Simulation summary

[r²SCAN ΔSCF on r²SCAN+rVV10 geometries] fluorine-terminated m-HfO2(001) with a bridging F density of 7.6 nm⁻², Cl atom (bonded to Zr, and to Hf of the surface; one of 2 alike) of intact adsorbed ZrCl4, surface concentration Γ = 0.95 nm⁻² (remark: its lab check passed, but had no case like this; one of several forms of this termination; the surface is metastable, as it has a lower form): core-level Cl 2p3/2 binding energy (from the vacuum level of the adsorbate-free surface, calibrated to one measured line) = 204.68 eV